Simulation summary

Crystal & System & Functional & Remark & Core-level Co 2p3/2 binding-energy shift (relative to the substrate's own line) [eV] \\
\hline
pristine Co(0001) & surface Co atom (bonded to 9 Co, and to Cl and W of the adsorbate; 0.2 Å above the adsorbate-free surface's top heavy atom; one of 3 alike) beside intact adsorbed WCl5, areal coverage of 1.19 per square nanometer & PBEsol ΔSCF on r²SCAN+rVV10 geometries & its lab check passed, but had no case like this; about the mean of a spin-split line & -0.14 \\
bare CoSi2(111), ending in a Si-Co-Si trilayer & surface Co atom (bonded to 7 Si, and to P of the adsorbate; 2.0 Å below the adsorbate-free surface's top heavy atom) beside reacted PCl3 (split into P (on Co and Si), 2 × Cl (on Si) and Cl (on Co and Si)), coverage 0.91 per nm² & RPBE ΔSCF on r²SCAN+rVV10 geometries & its lab check passed, but had no case like this; other products may be lower & -0.08 \\